Relaxed structures from a DFT study of these cases:
- a Si dangling bond (backed by two C and one N) with P in place of the Si near the interface of nitrided SiO2 on 4H-SiC(11-20)
- a Si dangling bond (backed by two C and one N) near the interface of nitrided SiO2 on 4H-SiC(11-20)

They can include metastable forms and reference structures, such as a clean host or a free molecule. Learned potentials proposed many of the starting structures, and made any amorphous part.

A periodic cell (C68H3N12O60PSi106), relaxed in HSE06:
250
Lattice="10.6618 0 0 0 10.0772 0 0.2082 1.0451 27.3764" pbc="T T T"
P 0.861 2.852 0.547
Si 2.615 0.174 0.62
C 2.676 2.16 0.62
Si 8.009 0.403 0.738
Si 9.955 5.365 0.686
Si 6.197 7.815 0.728
C 6.298 9.688 0.719
Si 6.246 2.849 0.807
Si 4.587 5.285 0.804
Si 0.942 7.832 0.788
N 7.834 2.148 0.927
N 0.88 4.595 0.886
N 6.205 4.6 0.916
N 4.628 7.035 0.93
N 10.024 7.114 0.918
N 0.999 9.594 0.869
C 0.064 2.142 2.13
C 8.934 4.661 2.128
C 3.613 9.66 2.139
Si 0.076 0.237 2.179
Si 5.372 0.262 2.215
Si 3.57 2.747 2.23
Si 8.909 2.773 2.177
C 3.586 4.639 2.244
Si 1.823 5.253 2.227
Si 7.164 5.279 2.208
C 1.879 7.14 2.231
C 7.21 7.167 2.162
Si 3.647 7.75 2.223
Si 8.987 7.789 2.189
C 8.964 9.698 2.163
C 5.336 2.142 2.267
Si 2.718 0.217 3.721
Si 8.07 0.243 3.739
C 2.691 2.115 3.748
Si 0.922 2.75 3.731
Si 9.823 5.278 3.731
Si 6.302 7.796 3.74
C 0.938 9.686 3.747
C 6.287 9.688 3.736
C 8.07 2.146 3.754
Si 6.273 2.763 3.772
C 0.934 4.639 3.763
C 6.288 4.658 3.768
Si 4.499 5.274 3.776
C 4.522 7.175 3.777
C 9.834 7.179 3.757
Si 0.959 7.789 3.76
Si 0.06 0.237 5.288
Si 5.395 0.237 5.277
C 0.049 2.129 5.28
C 5.383 2.132 5.295
Si 3.601 2.749 5.286
Si 8.941 2.758 5.293
C 3.606 4.639 5.299
C 8.941 4.648 5.276
Si 1.829 5.271 5.293
Si 7.168 5.281 5.296
C 1.845 7.169 5.292
C 7.179 7.175 5.28
Si 3.623 7.795 5.297
Si 8.952 7.797 5.289
C 3.615 9.684 5.27
C 8.946 9.685 5.28
C 2.717 2.131 6.826
C 8.048 2.135 6.828
Si 0.941 2.754 6.819
Si 6.272 2.759 6.826
C 0.943 4.643 6.826
C 6.276 4.648 6.829
Si 4.499 5.275 6.83
Si 9.833 5.278 6.817
C 4.508 7.171 6.831
C 9.84 7.172 6.821
Si 0.953 7.795 6.822
Si 6.283 7.797 6.814
C 0.949 9.683 6.828
C 6.279 9.685 6.814
Si 2.723 10.315 6.816
Si 8.056 10.318 6.818
C 7.175 7.173 8.344
Si 5.389 10.319 8.347
C 5.38 2.135 8.354
C 10.714 2.13 8.356
Si 3.605 2.757 8.365
Si 8.938 2.756 8.365
C 3.608 4.646 8.361
C 8.941 4.645 8.354
Si 1.833 5.276 8.358
Si 7.167 5.28 8.358
C 1.844 7.17 8.351
Si 3.618 7.797 8.363
Si 8.95 7.795 8.352
C 3.612 9.687 8.357
C 8.947 9.685 8.355
Si 10.722 10.315 8.369
C 2.712 2.133 9.908
C 8.043 2.134 9.902
Si 0.934 2.751 9.896
Si 6.268 2.761 9.884
C 0.94 4.641 9.89
C 6.275 4.65 9.891
Si 4.502 5.28 9.891
Si 9.827 5.273 9.892
C 4.515 7.176 9.898
C 9.844 7.168 9.88
Si 0.959 7.793 9.883
Si 6.29 7.799 9.877
C 0.95 9.682 9.917
C 6.281 9.687 9.874
Si 2.725 10.314 9.902
Si 8.058 10.317 9.892
C 5.382 2.146 11.412
C 10.704 2.126 11.429
Si 3.594 2.763 11.448
C 8.925 4.639 11.434
C 3.621 4.655 11.424
Si 1.836 5.266 11.418
Si 7.153 5.285 11.427
C 1.855 7.173 11.402
C 7.183 7.181 11.402
Si 3.635 7.797 11.44
Si 8.969 7.798 11.412
C 3.615 9.694 11.445
C 8.944 9.69 11.43
Si 5.401 10.322 11.404
Si 8.921 2.744 11.452
Si 10.72 10.307 11.468
Si 9.846 5.283 12.942
C 9.896 7.169 12.938
C 6.298 9.691 12.94
C 2.666 2.143 13.026
C 8.02 2.125 13.026
Si 0.89 2.718 12.994
Si 6.251 2.769 12.964
C 0.931 4.623 12.959
C 6.268 4.66 13.002
Si 4.483 5.288 12.982
C 4.559 7.171 13.003
Si 1.001 7.788 12.954
Si 6.325 7.796 12.958
Si 2.709 10.336 12.99
Si 8.075 10.297 12.996
C 0.954 9.676 13.067
N 5.221 2.141 14.236
N 2.02 7.104 14.214
N 7.332 7.137 14.25
N 10.573 2.003 14.303
N 3.49 4.625 14.291
N 9.015 9.577 14.329
Si 1.883 5.372 14.387
Si 7.246 5.382 14.446
Si 8.942 7.815 14.411
Si 5.349 10.457 14.355
Si 8.994 2.767 14.516
Si 3.643 2.874 14.453
C 9.001 4.67 14.528
Si 3.59 7.822 14.462
C 3.652 9.687 14.463
Si 10.599 10.331 14.553
H 3.144 10.043 15.368
O 6.339 10.119 15.575
O 0.919 5.161 15.703
O 9.647 7.113 15.72
H 8.418 2.274 15.785
O 6.463 4.946 15.789
Si 9.983 5.507 15.894
O 4.165 7.328 15.897
O 3.148 2.53 15.982
O 0.435 9.916 16.077
O 4.154 4.685 17.104
Si 5.733 5.057 17.206
Si 6.377 10.019 17.156
Si 3.334 3.328 17.398
O 9.547 5.076 17.39
Si 4.623 7.599 17.418
O 5.116 9.124 17.609
O 7.746 9.336 17.599
O 5.827 6.57 17.748
Si 0.526 9.979 17.712
O 6.399 1.416 17.762
O 0.415 1.446 18.134
O 1.905 3.579 18.075
O 6.403 4.005 18.223
O 1.935 9.414 18.266
O 4.22 2.515 18.492
O 3.42 7.334 18.459
O 10.057 9.17 18.556
Si 5.825 2.576 18.696
Si 0.946 2.676 19.014
Si 9.869 5.033 18.97
Si 8.51 9.295 19.012
O 0.432 6.04 19.316
Si 2.733 8.498 19.34
O 10.31 3.545 19.414
O 7.888 8.035 19.803
O 8.612 5.505 19.884
O 8.25 10.6 19.944
O 3.926 9.306 20.064
O 6.301 2.348 20.204
O 1.792 2.201 20.3
O 1.783 7.893 20.503
Si 0.653 6.777 20.743
Si 8.428 6.866 20.762
Si 7.19 1.224 20.955
O 9.895 7.395 21.228
O 6.124 10.173 21.442
Si 4.545 9.792 21.468
O 3.725 1.049 21.823
Si 2.337 1.852 21.765
O 1.019 5.701 21.901
O 7.46 6.621 22.022
O 8.031 1.983 22.114
O 1.17 0.983 22.486
O 4.305 8.609 22.541
O 2.651 3.166 22.659
O 9.658 4.127 22.658
Si 8.303 3.287 23.043
O 6.984 4.232 22.953
Si 10.824 5.16 23.169
Si 6.834 5.812 23.292
O 5.301 6.331 23.554
Si 4.937 7.906 23.844
O 10.175 6.379 23.976
O 6.393 8.543 24.068
Si 1.007 10.854 24.081
Si 2.292 3.398 24.219
O 1.179 4.545 24.248
O 10.118 10.732 24.441
O 1.888 9.598 24.545
O 8.556 2.786 24.567
O 7.69 6 24.664
O 1.628 2.064 24.835
O 7.553 10.525 25.037
O 3.563 3.761 25.13
Si 9.097 6.666 25.122
O 4.002 8.254 25.132
O 8.882 8.264 25.072
Si 8.882 1.343 25.203
Si 7.427 8.938 25.215
Si 2.842 9.19 25.779
O 9.546 6.125 26.581
O 6.897 8.405 26.637
O 3.376 10.508 26.63
Si 4.005 4.011 26.656
O 9.157 1.332 26.788
O 1.897 8.373 26.809
O 5.547 3.47 26.873
O 4.097 5.634 26.875
H 5.967 11.077 27.205

A periodic cell (C68H3N12O60PSi106, charge -1, net moment 1 μB), relaxed in HSE06:
250
Lattice="10.6618 0 0 0 10.0772 0 0.2082 1.0451 27.3764" pbc="T T T"
P 0.519 2.985 0.515
Si 2.684 0.173 0.608
C 2.922 2.002 0.566
Si 9.905 5.401 0.707
Si 6.193 7.813 0.731
C 6.302 9.685 0.722
Si 8.011 0.405 0.753
Si 6.28 2.851 0.798
Si 4.588 5.259 0.795
Si 0.928 7.845 0.791
N 7.854 2.141 0.943
N 6.217 4.604 0.932
N 0.816 4.679 0.899
N 4.631 7.017 0.925
N 9.993 7.159 0.922
N 1.027 9.601 0.863
Si 0.098 0.257 2.159
Si 5.373 0.265 2.213
C 0.038 2.157 2.156
Si 3.584 2.698 2.164
Si 8.921 2.792 2.177
C 3.578 4.616 2.229
C 8.912 4.684 2.159
Si 1.818 5.252 2.211
Si 7.154 5.287 2.228
C 1.876 7.139 2.23
C 7.204 7.176 2.172
Si 3.65 7.735 2.223
Si 8.98 7.812 2.198
C 3.629 9.624 2.159
C 8.975 9.711 2.171
C 5.371 2.145 2.272
Si 2.727 0.209 3.709
Si 8.076 0.258 3.739
C 2.707 2.106 3.728
Si 0.937 2.747 3.713
Si 9.822 5.285 3.731
Si 6.298 7.797 3.74
C 0.943 9.688 3.744
C 6.296 9.688 3.742
C 8.069 2.155 3.768
Si 6.283 2.762 3.772
C 0.936 4.639 3.762
C 6.28 4.657 3.783
Si 4.49 5.254 3.763
C 4.523 7.156 3.78
C 9.836 7.186 3.764
Si 0.962 7.793 3.752
Si 0.067 0.24 5.278
Si 5.4 0.237 5.272
C 0.06 2.132 5.278
C 5.385 2.13 5.3
Si 3.604 2.742 5.264
Si 8.949 2.76 5.287
C 3.604 4.632 5.299
C 8.944 4.651 5.285
Si 1.83 5.268 5.283
Si 7.169 5.281 5.294
C 1.847 7.167 5.292
C 7.182 7.175 5.285
Si 3.626 7.79 5.289
Si 8.956 7.801 5.288
C 3.621 9.679 5.273
C 8.952 9.689 5.285
C 2.722 2.128 6.822
C 8.054 2.136 6.833
Si 0.947 2.753 6.809
Si 6.276 2.757 6.82
C 0.946 4.643 6.827
C 6.279 4.647 6.834
Si 4.501 5.272 6.82
Si 9.836 5.278 6.814
C 4.511 7.168 6.832
C 9.844 7.172 6.826
Si 0.957 7.795 6.815
Si 6.287 7.797 6.81
C 0.954 9.683 6.828
C 6.285 9.685 6.817
Si 2.729 10.313 6.808
Si 8.061 10.32 6.814
C 7.18 7.172 8.347
Si 8.955 7.796 8.348
Si 5.394 10.318 8.342
C 5.386 2.134 8.356
C 10.719 2.131 8.357
Si 3.61 2.755 8.354
Si 8.943 2.756 8.36
C 3.612 4.645 8.361
C 8.945 4.645 8.359
Si 1.837 5.275 8.351
Si 7.171 5.279 8.354
C 1.848 7.17 8.352
Si 3.623 7.796 8.357
C 3.617 9.686 8.358
C 8.952 9.685 8.358
Si 0.066 10.315 8.362
C 2.717 2.132 9.908
C 8.048 2.134 9.906
Si 0.939 2.751 9.89
Si 6.272 2.761 9.88
C 0.945 4.641 9.891
C 6.28 4.649 9.894
Si 4.506 5.279 9.885
Si 9.832 5.273 9.889
C 4.52 7.175 9.899
C 9.849 7.168 9.883
Si 0.965 7.792 9.878
Si 6.295 7.799 9.873
C 0.955 9.682 9.918
C 6.287 9.687 9.876
Si 2.731 10.314 9.897
Si 8.063 10.317 9.888
C 5.387 2.146 11.414
C 10.709 2.127 11.43
Si 8.926 2.744 11.448
Si 3.599 2.763 11.443
C 8.931 4.639 11.437
C 3.626 4.655 11.425
Si 1.841 5.266 11.413
Si 7.159 5.284 11.424
C 1.861 7.173 11.402
C 7.189 7.181 11.404
Si 3.641 7.797 11.435
Si 8.975 7.798 11.409
C 3.62 9.694 11.446
C 8.949 9.69 11.432
Si 5.407 10.322 11.4
Si 10.726 10.307 11.463
Si 9.852 5.283 12.94
C 9.901 7.169 12.939
C 6.304 9.692 12.941
C 2.671 2.143 13.026
C 8.025 2.126 13.028
Si 0.895 2.718 12.991
Si 6.255 2.769 12.962
C 0.937 4.623 12.959
C 6.273 4.66 13.004
Si 4.488 5.288 12.978
C 4.565 7.171 13.004
Si 1.007 7.788 12.951
Si 6.331 7.796 12.955
Si 2.714 10.336 12.986
Si 8.081 10.297 12.993
C 0.96 9.676 13.067
N 5.226 2.141 14.238
N 2.025 7.104 14.215
N 10.579 2.003 14.305
N 3.496 4.625 14.292
N 7.338 7.137 14.252
N 9.021 9.577 14.331
Si 3.647 2.875 14.449
Si 1.889 5.372 14.384
Si 7.252 5.382 14.444
Si 8.948 7.815 14.409
Si 5.353 10.457 14.351
Si 9 2.766 14.514
C 9.007 4.67 14.53
Si 3.596 7.822 14.459
C 3.657 9.688 14.462
Si 10.606 10.331 14.549
H 3.149 10.043 15.367
O 6.342 10.121 15.574
O 0.927 5.163 15.703
O 9.653 7.114 15.721
H 8.427 2.276 15.786
O 6.471 4.947 15.792
Si 9.991 5.508 15.894
O 4.169 7.332 15.899
O 3.154 2.532 15.982
O 0.443 9.918 16.076
O 4.16 4.686 17.106
Si 5.739 5.058 17.207
Si 6.385 10.023 17.154
Si 3.341 3.328 17.398
O 9.564 5.083 17.395
Si 4.629 7.602 17.419
O 5.128 9.125 17.611
O 7.757 9.345 17.595
O 5.832 6.572 17.748
Si 0.535 9.981 17.709
O 6.405 1.42 17.758
O 0.429 1.448 18.132
O 1.914 3.581 18.08
O 6.408 4.007 18.225
O 1.942 9.411 18.265
O 4.227 2.515 18.49
O 3.428 7.337 18.462
O 10.065 9.176 18.554
Si 5.832 2.576 18.698
Si 0.957 2.674 19.021
Si 9.884 5.034 18.977
Si 8.518 9.299 19.011
O 0.45 6.033 19.333
Si 2.742 8.501 19.345
O 10.316 3.541 19.412
O 7.899 8.033 19.79
O 8.625 5.508 19.883
O 8.252 10.6 19.945
O 3.934 9.314 20.06
O 6.309 2.347 20.203
O 1.799 2.197 20.305
O 1.791 7.895 20.505
Si 0.664 6.777 20.761
Si 8.437 6.87 20.761
Si 7.198 1.226 20.963
O 9.903 7.403 21.224
O 6.128 10.175 21.444
Si 4.547 9.793 21.474
O 3.731 1.053 21.82
Si 2.34 1.855 21.779
O 1.029 5.714 21.924
O 7.459 6.633 22.008
O 8.047 1.99 22.108
O 1.176 0.98 22.492
O 4.295 8.601 22.528
O 2.655 3.172 22.659
O 9.689 4.121 22.671
O 7.007 4.24 22.921
Si 8.322 3.293 23.048
Si 0.188 5.156 23.203
Si 6.834 5.814 23.278
O 5.298 6.325 23.517
Si 4.908 7.887 23.841
O 10.18 6.369 24
O 6.342 8.559 24.084
Si 1.012 10.858 24.094
Si 2.339 3.397 24.24
O 1.225 4.552 24.265
O 10.118 10.759 24.438
O 1.872 9.586 24.544
O 8.553 2.796 24.57
O 7.682 6.011 24.643
O 1.65 2.065 24.833
O 8.853 8.289 24.993
O 7.541 10.543 25.011
O 3.642 3.728 25.101
Si 9.078 6.696 25.117
O 3.943 8.184 25.109
Si 8.874 1.35 25.209
Si 7.404 8.958 25.205
Si 2.814 9.147 25.787
O 9.479 6.213 26.593
O 6.917 8.416 26.636
O 3.398 10.427 26.628
Si 4.087 3.934 26.655
O 9.146 1.321 26.788
O 5.692 3.511 26.797
O 1.847 8.346 26.802
O 4.133 5.579 26.869
H 5.971 11.089 27.214

A periodic cell (C68H3N12O60PSi106, charge -2), relaxed in HSE06:
250
Lattice="10.6618 0 0 0 10.0772 0 0.2082 1.0451 27.3764" pbc="T T T"
P 0.259 3.044 0.5
Si 2.699 0.17 0.609
C 3.029 1.939 0.559
Si 9.885 5.351 0.725
Si 6.186 7.81 0.735
C 6.297 9.68 0.724
Si 8.006 0.4 0.765
Si 6.288 2.847 0.8
Si 4.589 5.245 0.801
Si 0.909 7.829 0.795
N 7.844 2.123 0.947
N 6.222 4.604 0.947
N 0.811 4.7 0.901
N 4.628 7.007 0.926
N 9.977 7.15 0.922
N 1.033 9.582 0.861
Si 3.593 2.674 2.146
Si 8.975 2.832 2.099
Si 0.11 0.257 2.151
Si 5.367 0.267 2.212
C 0.048 2.137 2.175
C 3.579 4.602 2.233
C 8.891 4.714 2.206
Si 1.814 5.237 2.198
Si 7.149 5.291 2.248
C 1.875 7.127 2.231
C 7.197 7.18 2.176
Si 3.645 7.724 2.226
Si 8.981 7.806 2.194
C 3.63 9.606 2.171
C 8.981 9.704 2.172
C 5.385 2.144 2.283
Si 2.728 0.203 3.705
Si 8.083 0.272 3.729
C 2.717 2.099 3.73
Si 0.942 2.739 3.698
Si 9.819 5.288 3.738
Si 0.965 7.788 3.748
Si 6.297 7.798 3.738
C 0.947 9.678 3.748
C 6.3 9.688 3.743
C 8.081 2.161 3.754
Si 6.304 2.757 3.77
C 0.935 4.632 3.765
C 6.276 4.653 3.798
Si 4.489 5.242 3.762
C 4.524 7.146 3.785
C 9.841 7.188 3.771
Si 0.071 0.238 5.27
Si 5.405 0.237 5.267
C 0.068 2.127 5.279
C 5.391 2.127 5.305
Si 3.612 2.736 5.256
Si 8.955 2.757 5.267
C 3.604 4.627 5.306
C 8.948 4.648 5.298
Si 1.832 5.26 5.276
Si 7.174 5.278 5.293
C 1.851 7.161 5.296
C 7.186 7.174 5.287
Si 3.627 7.786 5.286
Si 8.959 7.803 5.283
C 3.626 9.674 5.278
C 8.955 9.689 5.286
C 2.726 2.125 6.825
C 8.061 2.135 6.833
Si 0.951 2.749 6.801
Si 6.283 2.755 6.814
C 0.949 4.639 6.832
C 6.282 4.645 6.84
Si 4.505 5.267 6.816
Si 9.84 5.274 6.813
C 4.516 7.164 6.836
C 9.847 7.17 6.83
Si 0.961 7.791 6.81
Si 6.29 7.795 6.805
C 0.958 9.679 6.83
C 6.289 9.682 6.82
Si 2.733 10.31 6.804
Si 8.066 10.32 6.806
Si 3.614 2.752 8.349
Si 1.841 5.272 8.346
Si 8.959 7.795 8.344
Si 5.398 10.316 8.337
C 5.39 2.132 8.359
C 10.724 2.128 8.359
Si 8.947 2.754 8.353
C 3.616 4.642 8.365
C 8.949 4.643 8.366
Si 7.175 5.277 8.352
C 1.852 7.167 8.355
C 7.184 7.17 8.35
Si 3.627 7.793 8.353
C 3.621 9.683 8.362
C 8.956 9.684 8.36
Si 0.07 10.313 8.356
C 2.721 2.131 9.91
C 8.052 2.132 9.908
Si 0.942 2.749 9.886
Si 6.276 2.759 9.877
C 0.949 4.639 9.894
C 6.283 4.648 9.898
Si 4.51 5.276 9.882
Si 9.835 5.271 9.887
C 4.524 7.174 9.903
C 9.853 7.167 9.886
Si 0.969 7.791 9.875
Si 6.299 7.797 9.87
C 0.959 9.68 9.92
C 6.29 9.685 9.878
Si 2.735 10.312 9.893
Si 8.067 10.316 9.883
C 5.391 2.145 11.416
C 10.713 2.125 11.432
Si 8.929 2.743 11.445
Si 3.602 2.761 11.439
C 8.934 4.638 11.441
C 3.63 4.654 11.428
Si 1.845 5.264 11.41
Si 7.162 5.283 11.422
C 1.864 7.172 11.405
C 7.192 7.179 11.407
Si 3.644 7.796 11.433
Si 8.979 7.797 11.407
C 3.624 9.693 11.448
C 8.953 9.689 11.434
Si 5.411 10.321 11.396
Si 10.729 10.306 11.459
Si 9.855 5.282 12.939
C 9.905 7.168 12.941
Si 1.011 7.787 12.95
C 6.307 9.691 12.942
C 2.674 2.142 13.028
C 8.028 2.125 13.03
Si 0.898 2.717 12.988
Si 6.258 2.768 12.961
C 0.94 4.622 12.962
C 6.277 4.659 13.007
Si 4.491 5.287 12.977
C 4.569 7.17 13.007
Si 6.335 7.795 12.954
Si 2.718 10.335 12.984
Si 8.085 10.296 12.991
C 0.963 9.675 13.07
N 5.23 2.142 14.242
N 2.028 7.104 14.219
N 10.583 2.003 14.307
N 3.5 4.625 14.295
N 7.341 7.138 14.255
N 9.023 9.577 14.333
Si 5.356 10.457 14.348
Si 3.65 2.874 14.448
Si 1.892 5.371 14.382
Si 7.255 5.382 14.443
Si 8.952 7.815 14.407
Si 9.004 2.766 14.513
C 9.011 4.67 14.533
Si 3.599 7.822 14.459
C 3.66 9.687 14.463
Si 10.608 10.331 14.547
H 3.153 10.044 15.368
O 6.343 10.122 15.575
O 0.931 5.164 15.705
O 9.655 7.115 15.723
H 8.433 2.277 15.787
O 6.475 4.949 15.795
Si 9.995 5.508 15.893
O 4.168 7.337 15.904
O 3.156 2.535 15.984
O 0.442 9.922 16.079
O 4.161 4.69 17.109
Si 5.741 5.062 17.206
Si 6.387 10.028 17.154
Si 3.341 3.331 17.398
O 9.571 5.086 17.397
Si 4.631 7.606 17.422
O 5.133 9.127 17.616
O 7.762 9.356 17.594
O 5.834 6.574 17.749
Si 0.537 9.985 17.711
O 6.404 1.426 17.756
O 0.439 1.452 18.139
O 1.917 3.584 18.084
O 6.408 4.011 18.227
O 1.942 9.407 18.261
O 4.228 2.518 18.49
O 3.434 7.341 18.47
O 10.065 9.185 18.558
Si 5.832 2.58 18.7
Si 0.963 2.678 19.031
Si 9.889 5.039 18.979
Si 8.517 9.307 19.014
O 0.454 6.035 19.339
O 10.318 3.544 19.411
Si 2.742 8.506 19.351
O 7.896 8.036 19.781
O 8.626 5.514 19.878
O 8.249 10.605 19.949
O 3.928 9.331 20.058
O 6.309 2.351 20.203
O 1.802 2.208 20.315
O 1.789 7.898 20.506
Si 0.661 6.781 20.769
Si 8.433 6.876 20.759
Si 7.196 1.232 20.972
O 9.898 7.414 21.214
O 6.123 10.181 21.442
Si 4.54 9.802 21.48
O 3.731 1.066 21.821
Si 2.336 1.865 21.798
O 1.02 5.723 21.933
O 7.448 6.64 21.995
O 8.046 2 22.109
O 1.175 0.979 22.495
O 4.28 8.602 22.516
O 2.647 3.181 22.672
O 9.689 4.126 22.676
O 7.005 4.249 22.906
Si 8.319 3.303 23.057
Si 0.183 5.164 23.221
Si 6.823 5.822 23.272
O 5.287 6.33 23.493
Si 4.884 7.886 23.84
O 10.166 6.378 24
O 6.307 8.575 24.084
Si 1.001 10.862 24.103
Si 2.342 3.404 24.265
O 1.228 4.563 24.272
O 10.101 10.779 24.423
O 1.849 9.584 24.547
O 8.541 2.808 24.575
O 7.67 6.025 24.628
O 1.643 2.068 24.832
O 8.824 8.311 24.942
O 7.521 10.56 24.989
O 3.66 3.723 25.098
Si 9.06 6.723 25.117
O 3.904 8.161 25.09
Si 8.858 1.357 25.214
Si 7.381 8.976 25.199
Si 2.79 9.132 25.795
O 9.437 6.27 26.592
O 6.912 8.426 26.629
O 3.397 10.397 26.624
Si 4.109 3.909 26.668
O 9.131 1.304 26.786
O 5.737 3.537 26.77
O 1.823 8.326 26.797
O 4.147 5.564 26.871
H 5.966 11.095 27.22
